Simulation summary

| Compound | Space group | Theory | Computed energy gap [eV] |
|---|---|---|---|
| Pb$_3$ZnSe$_2$Te$_2$ | #38 | r2SCAN+rVV10 | 0.71 |